Computed values

compound & space group & case & method & remark & result \\
\hline
ZrSSe & P$\bar{6}$m2 & neutral $\mathrm{V_{S}}$ center, 24-atom supercell & PBE+D3(BJ) & - & mean outward shift of the defect site's first shell of neighbours 0.265 Å; largest shift of a host atom 1.079 Å \\
β-TaNO(010) surface & P2$_{1}$/c & d$_{slab}$ = 5.1 Å & DFT-PBE & - & mean distance to the nearest neighbour 1.928 Å; distance between the film's outermost nuclei 3.956 Å; shortest distance between two atoms 1.879 Å \\
Ca2N & R-3m & (10-11) surface, 9.1 Å film & DFT-r2SCAN & - & density of states within about 0.2 eV of the Fermi level 0.348 states/eV per atom \\
AlGaInP$_{3}$ & Cm & - & WC & doubtful & mean electron effective mass 0.34 electron masses \\
SnGe & P3m1 & - & DFT-r2SCAN & - & density of states within about 0.4 eV of the Fermi level 0.123 states/eV per atom \\
chalcopyrite InAgTe$_{2}$(110) surface & - & d$_{slab}$ = 4.6 Å & DFT-PBE & - & surface energy 0.19 J/m² \\
face-centered cubic Ba(111) surface & - & d$_{slab}$ = 14.3 Å & WC & doubtful & density of states within about 0.2 eV of the Fermi level 1.912 states/eV per atom \\
Mg$_{5}$CdSe$_{6}$ & P3m1 & - & SevenNet-0 (machine-learned potential) & - & bulk modulus 46 GPa \\
FeB-type HfSi & Pnma & - & DFT-PBEsol & - & density of states within about 0.4 eV of the Fermi level 0.275 states/eV per atom \\
TiZrPbSnO$_{6}$ & Pmm2 & - & DFT-PBEsol & - & mean distance from Sn to its 8 nearest neighbours 2.630 Å \\
InAl2 & P-3m1 & (10-10) surface, 8.0 Å film & DFT-PBEsol & - & density of states within about 0.2 eV of the Fermi level 0.496 states/eV per atom \\
Al2Ga2AsPSb2 & Pm & neutral Al-on-Sb antisite (site 2 of 2), 32-atom cell & revPBE & doubtful & net spin moment of the cell 0.303 μB; largest spin moment on one atom 0.025 μB \\
NiSi(100) surface & Pmmn & d$_{slab}$ = 13.3 Å & DFT-r2SCAN & - & surface energy 1.60 J/m² \\
SnHfSr$_{2}$O$_{6}$ & Pmna & - & DFT-PBEsol & doubtful & hole mass (harmonic mean over directions) 2.022 m_e \\
NbTaCN & R3m & neutral $\mathrm{O_{i}}$ center, 28-atom supercell & DFT (LDA) & - & density of states within about 0.4 eV of the Fermi level 0.303 states/eV per atom \\
ordered Hf$_{0.125}$Zr$_{0.875}$N & I4/mmm & - & DFT-PBE & - & lattice constant a 4.587 Å; lattice constant c 18.36 Å \\